Measurements on MnS (α, Fm-3m) at ambient pressure find an ordered moment of 5 μB (for Mn, 4.2 K).
Task: estimate the revPBE result for alpha-MnS [Fm-3m] (at 12 GPa) (remark: not the ground state).
Answer: mean density of states in a window of roughly ±0.2 eV centred on EF 0.602 states/eV per atom, Fermi velocity averaged over the Fermi surface 5.921 10⁵ m/s, electron spin polarization in an energy window around EF -20.01 % and maximum atom-resolved spin moment 3.726 Bohr magnetons

Q: What does MS2 give for TiTaSnSe6 [#156] (under 4 GPa)?
A: The mean density of states in a window of roughly ±0.2 eV centred on EF is 0.298 states/eV per atom.

Q: What does LDA give for VTiCN [P4/mmm]?
A: The mean density of states in a window of roughly ±0.2 eV centred on EF is 0.515 states/eV per atom and the Fermi velocity averaged over the Fermi surface is 5.010 10⁵ m/s.

Q: What does r2SCAN+rVV10 give for CuIn2SnO6 [#187] (under 10 GPa) (remark: doubtful: the average over energy may be far from the value at the Fermi level itself, and can even change the other way)?
A: The mean density of states in a window of roughly ±0.2 eV centred on EF is 0.108 states/eV per atom and the electron spin polarization in an energy window around EF is -40.13 %.

Task: estimate the LDA result for VO2(R) (+2% uniaxial deformation along [100], cell otherwise fixed).
Answer: mean density of states in a window of roughly ±0.2 eV centred on EF 0.681 states/eV per atom, electron spin polarization in an energy window around EF 46.09 % and maximum atom-resolved spin moment 0.841 Bohr magnetons

Q: What does LDA give for PbSnAs2 [#160]?
A: The mean density of states in a window of roughly ±0.2 eV centred on EF is 0.499 states/eV per atom and the Fermi velocity averaged over the Fermi surface is 8.014 10⁵ m/s.

Task: estimate the GGA-PBEsol result for Ta3Mn3Sn2 [P-6m2].
Answer: mean density of states in a window of roughly ±0.2 eV centred on EF 0.900 states/eV per atom, electron spin polarization in an energy window around EF -15.22 % and maximum atom-resolved spin moment 1.938 Bohr magnetons

Q: What does GGA-PBEsol give for Pt3Cd3Ga2 [Pmm2] (at 4 GPa)?
A: The mean density of states in a window of roughly ±0.2 eV centred on EF is 0.331 states/eV per atom.

Q: What does GGA-PBE give for TiWSe5 [#107] (fixed HfWSe5 cell)?
A: The mean density of states in a window of roughly ±0.2 eV centred on EF is 0.685 states/eV per atom.

Task: estimate the GGA-PBE result for α-Ti (ε_biax = +2.4% in the (0001) plane, all other strains zero).
Answer: mean density of states in a window of roughly ±0.2 eV centred on EF 1.131 states/eV per atom, energy difference ΔE with respect to the unstrained lattice 11.09 meV atom⁻¹ and mean biaxial stress (tension positive) 5.724 GPa

Q: What does GGA-PBEsol give for TaVMoSi6 [#3] ((001) in-plane biaxial strain of +1.2%)?
A: The mean density of states in a window of roughly ±0.2 eV centred on EF is 0.431 states/eV per atom.

Q: What does WC give for Ba2LaIrO6 [#225]?
A: The mean density of states in a window of roughly ±0.2 eV centred on EF is 0.392 states/eV per atom, the electron spin polarization in an energy window around EF is -74.64 % and the maximum atom-resolved spin moment is 0.979 Bohr magnetons.

Q: What does GGA-PBEsol give for Ti2AgIn [P4mm]?
A: The mean density of states in a window of roughly ±0.2 eV centred on EF is 0.991 states/eV per atom and the Fermi velocity averaged over the Fermi surface is 2.587 10⁵ m/s.

Task: estimate the r2SCAN+rVV10 result for IrPt2NiSi2 [#166] (under 8 GPa).
Answer: mean density of states in a window of roughly ±0.2 eV centred on EF 0.610 states/eV per atom

Q: What does GGA-PBE give for Sr2NbTiO6 [#123] (-2% uniaxial deformation along [001])?
A: The mean density of states in a window of roughly ±0.2 eV centred on EF is 0.207 states/eV per atom, the energy difference ΔE with respect to the unstrained lattice is 4.985 meV atom⁻¹ and the longitudinal stress in uniaxial tension (+) or compression (−) is -6.370 GPa.

Q: What does SCAN give for GeSn4C5 [#160]?
A: The mean density of states in a window of roughly ±0.2 eV centred on EF is 0.154 states/eV per atom.